[GGA-PBEsol] Y2ScInN4 [P4mm], +2% biaxial strain in the (001) plane: energy relative to the unstrained structure = 9.744 meV atom⁻¹, average in-plane stress (tensile positive) = 5.872 GPa